First-principles data

ordered Ta0.2Nb0.8P (No. 166) | GGA-PBE | density of states within about 0.2 eV of the Fermi level 0.706 states/eV per atom
Ge2SbScTe5 (No. 156), +1.5% biaxial strain in the (0001) plane | rev-vdW-DF2 | lattice constant a 4.278 Å | lattice constant c 16.85 Å | density 5.907 g/cm³ | mean distance to the nearest neighbour 2.947 Å | shortest distance from Te to its first shell of neighbours 2.900 Å | longest distance from Te to its first shell of neighbours 3.269 Å
MoOS (No. 216), +5.4% shear strain between [001] and [110] | SCAN | net moment 0.67 μB/atom
Co2Ni3Pd2Pt (No. 25) | GGA-PBEsol | volume 12.2 Å³/atom
ordered GaSb0.5As0.5 (No. 115) | PET-OMat-S (machine-learned potential) | energy of formation -0.21 eV/atom
Ge2N2O (No. 36) | SevenNet-l3i5 (machine-learned potential) | energy of formation -0.57 eV/atom
TiAg3 (Pm-3m) | GGA-PBEsol | density 9.079 g/cm³ | mean distance to the nearest neighbour 2.885 Å | lattice constant a 4.080 Å | mean distance from the Ag site to its 12 nearest neighbours 2.885 Å
ordered Ge0.75Si0.25 (No. 160), +2.4% biaxial strain in the (11-20) plane | r²SCAN (remark: without LO-TO splitting) | top optical phonon 392 cm-1
Co2NiRuSi8 (No. 160), -1% biaxial strain in the (10-10) plane | GGA-PBE | lattice constant c 38.28 Å | density 5.199 g/cm³ | mean distance to the nearest neighbour 2.307 Å | shortest distance from Si to its first shell of neighbours 2.248 Å | longest distance from Si to its first shell of neighbours 2.777 Å | strain normal to the (10-10) plane 1.127 %
Bi4CrMo (No. 5) | GGA-PBEsol | volume 25.3 Å³/atom
Sc2Ge2Se2S3 (P3m1), +1% biaxial strain in the (0001) plane | GGA-PBEsol (remark: doubtful: it includes the strain energy of another functional's geometry) | energy relative to the unstrained cell 9.058 meV/atom
SnPbZr2O6 (Pmm2) | HSE06@PBE | computed smallest direct gap 2.726 eV
Ag2Cs2S4Ti (No. 132) | GGA-PBEsol | energy of formation -1.05 eV/atom
Ge4Ni3Pd (No. 6), +3% uniaxial strain along [010] | GGA-PBE | lattice constant a 5.447 Å | lattice constant b 3.625 Å | lattice constant c 5.907 Å | density 8.159 g/cm³ | mean distance to the nearest neighbour 2.398 Å | shortest distance from Ni to its first shell of neighbours 2.334 Å
Al2CoRu (No. 225) | GGA-PBE | energy of formation -0.63 eV/atom
CaF2-type NiSi2, +3% biaxial strain in the (111) plane | CHGNet 0.3.0 (machine-learned potential) | energy relative to the unstrained cell 0.305 meV/atom | mean in-plane stress, positive in tension 1.852 GPa
InB3O6 (C2) | MACE-MPA-0 (machine-learned potential) | energy of formation -2.36 eV/atom
C2MoSi (No. 115) | DFT-LDA (remark: without LO-TO splitting) | top optical phonon 736 cm-1
cubic O3W, -0.8% uniaxial strain along [001] | DFT-LDA | density 7.143 g/cm³ | mean distance to the nearest neighbour 1.886 Å | shortest distance from W to its first shell of neighbours 1.878 Å | longest distance from W to its first shell of neighbours 1.894 Å | mean transverse strain 0.053 %; vs expt.: unstrained O3W (P21/c): density = 7.16 g/cm³ (specific gravity)
Ga8TeSe7 (P3m1), -0.8% biaxial strain in the (0001) plane | HSE06@PBE | computed band gap 1.23 eV
Cd2MgSeTe2 (No. 156), -1.6% uniaxial strain along [1-100] | HSE06@PBE | computed band gap 1.56 eV
TaFeB (P-62m) | MACE-MPA-0 (machine-learned potential) | energy of formation -0.61 eV/atom
Hf3TiC4 (Pm-3m) | GGA-PBEsol | computed band gap 0.00 eV
Al2Cu2Ni (No. 160) | SevenNet-l3i5 (machine-learned potential) (remark: without LO-TO splitting) | top optical phonon 391 cm-1